DFT results

When an added Sc atom in Al3Sc (Pm-3m) (having taken the site of one Al, which it pushed off) is calculated with RPBE + dilute-defect thermodynamics (remark: not checked against measurements; may not be converged with the cell's size), the low-T effective defect formation energy, E_f^eff, for the on-stoichiometry crystal is 4.06 eV. When an added Zr atom in Zr3Al (Pm-3m) (having taken the site of one Al, which it pushed off) is calculated with RPBE + dilute-defect thermodynamics (remark: not checked against measurements; a host atom left its site as it relaxed), the low-T effective defect formation energy, E_f^eff, for the on-stoichiometry crystal is 4.04 eV.